DFT results

We ran r2SCAN on r2SCAN+rVV10 geometries on a surface Ru atom (bonded to H and 9 Ru, and to Si of the adsorbate; 0.1 Å above the adsorbate-free surface's top heavy atom; one of 2 alike) beside reacted SiH2I2 (split into Si (on Ru), 2 × H (on Ru) and 2 × I (on Ru)) on pristine ruthenium (0001) substrate (coverage 0.99 × 10¹⁴ cm⁻²) (remark: other products may be lower) and found that its Bader atomic charge q(Ru) in the electronic ground state is -0.23 e and its final-state partial charge on Ru from Bader analysis, including the charge of the core hole is -0.48 e.
When loss of one F atom from adsorbed SiFCH3 to the surface, forming SiCH3* and F*, on Si-terminated NiSi2(111) is calculated with harmonic transition-state theory on rev-vdW-DF2 (remark: this method missed its lab check on barriers), the log10 k_fwd (s⁻¹) at 200 °C is 7.0, the log10 k_fwd (s⁻¹) at 300 °C is 8.0, the log10 k_fwd (s⁻¹) at 400 °C is 8.6 and the log10 kb (s⁻¹ per site, unit coverages) at 300 °C is 5.7.
We ran r²SCAN on interstitial Co in 4H-SiC (P63mc) (net spin 1 μB at charge 0 and 0 μB at charge -1) (remark: one charge is never the lowest (negative U); from an extrapolated curve; such barriers missed their lab check, and real ones can be far lower) and found that its classical barrier to hole trapping by the defect in charge state -1, from configuration-coordinate curves is 0.99 eV.
When an O atom (bonded to 3 In and 1 Ga at 1.95 to 2.51 Å) in amorphous indium gallium oxide with an atomic In:Ga ratio of 3:1 (quenched, defect-free, sample ID 4) is calculated with LAK on r2SCAN geometries (remark: such values missed their lab check; a learned potential made the glass), the electric quadrupole coupling constant C_Q of the O-17 nucleus is 3.52 MHz.
We ran ωB97M-V//PBE0-D3(BJ) on the gas-phase reaction MoOCl3 + H2 → Mo(O)HCl2 + HCl (remark: not checked against measurements) and found that its ΔH‡ (298 K), one step, relative to separated reactants is 95.9 kJ mol⁻¹, its Gibbs free energy of activation at 298 K and 1 bar (one step, relative to separated reactants) is 131 kJ mol⁻¹, its Gibbs free energy of activation at 500 K and 1 bar (one step, relative to separated reactants) is 155 kJ mol⁻¹ and its Gibbs free energy of activation at 700 K and 1 bar (one step, relative to separated reactants) is 179 kJ mol⁻¹.
When thermal ALD of Mo on Mo(110) from MoBr4, then CH3CH2I, then H2 (doses: 10 Pa for 2 s then 100 Pa for 10 s then 100 Pa for 10 s, with 5 s purges) is calculated with a mean-field microkinetic model on rev-vdW-DF2 (worse than guessing on published processes) (remark: this model missed its lab check; no growth of Mo, with solid MoC favoured; that may be false, as this functional puts deposition too far uphill; not yet steady), the net growth per cycle (GPC) of Mo at 400 °C is 0.050 atoms/nm².
When an adsorbed Ir atom on Si-covered Ir(111) (Si coverage 16.5 nm⁻²) (cell cross-section 1.03 nm^2) is calculated with optB88-vdW//rev-vdW-DF2 (remark: the same calculation in rev-vdW-DF2 missed its lab check on clean surfaces; the surface itself rearranges; the layer has a lower arrangement that the search missed; the layer is metastable), the formation energy relative to Ir(s) is -0.84 eV and the shift in adsorption energy vs. the clean surface (positive if weaker) is -2.57 eV.
When Te substituting for As at the (111) coherent twin boundary in boron monoarsenide (F-43m) (twinned by rotation, not reflection, net charge +1) is calculated with HSE06 on r2SCAN geometries (VASP) (remark: not checked against measurements; uncertain by about 0.005 eV from the potential step across the fault), the dopant segregation energy at the site closest to the fault plane, taken from the side of the polar fault with the lower dopant energy, negative values meaning segregation is favored is -0.024 eV.